| Crystal | Symmetry | Theory | Result |
|---|---|---|---|
| Ba4FPt | Cmcm | DFT (r2SCAN) | C11 36.3 GPa; C12 13.7 GPa; C13 8.6 GPa; C22 22.0 GPa; C23 12.9 GPa; C33 32.3 GPa |
| Al6Gd2PtSi4 | R-3m | DFT (r2SCAN) | ⟨V_Bader⟩(Gd) 18.5 Å³; ⟨V_Bader⟩(Pt) 39.1 Å³; ⟨V_Bader⟩(Al) 7.7 Å³; ⟨V_Bader⟩(Si) 33.2 Å³ |
| Li2Pd5Sn | I4/mmm | DFT (r2SCAN) | imaginary dielectric function ε_2 (interband only) at 3 eV 11; imaginary dielectric function ε_2 (interband only) at 5 eV 5.5 |
| KPrTe4 | P4/nbm | r²SCAN+rVV10 | VB1–VB2 splitting 0.68 eV |